DFT results

crystal; case; method; remark; bond length Al-O [Å]; bond length Al-C [Å]; shortest bond length Al-O (to the surface) [Å]; longest bond length Al-O (to the surface) [Å]; height above the adsorbate-free surface's top heavy atom [Å]
(0001)-oriented α-Al2O3 with its surface hydroxylated to 15.3 bridging OH per nm²; "Al atom (in C2H6AlO3; bonded to O and C, and to 3 O of the surface) of the adsorbed product of the step O-AlMe2* + O3 → O-AlMe(OOOMe)* (earlier: AlMe3 monomer binds at O-H and loses Me as CH4), at a coverage of 0.73/nm²"; r2SCAN+rVV10; the product may have lower forms; 1.85; 1.96; 1.77; 2.23; 1.3